First-principles data

Within PBEsol, the (110) face of tetragonal PtAl in P4/mmm (13.5 Å film) is found to have a mean distance to the nearest neighbour of 2.608 Å, a distance between the film's outermost nuclei of 11.29 Å and a shortest distance between two atoms of 2.535 Å.

Within PBEsol, orthorhombic TiNbO4 in F222 (remark: doubtful) is found to have a density of states within about 0.4 eV of the Fermi level of 0.504 states/eV per atom and a spin polarisation near the Fermi level of 39.41 %.

The point defect W_Ti in rhombohedral ZrTiN2 in R-3m (1 in 7) was studied in PBE, where its lattice constant a equals 3.143 Å, its lattice constant c equals 15.29 Å, its mean distance from the doped site to its 6 nearest neighbours equals 2.199 Å and its change in volume per atom equals 0.124 %.

Within rev-vdW-DF2, a sheet of WMoS4 in Pmmn (2 layers) is found to have an electron affinity of 4.3 eV.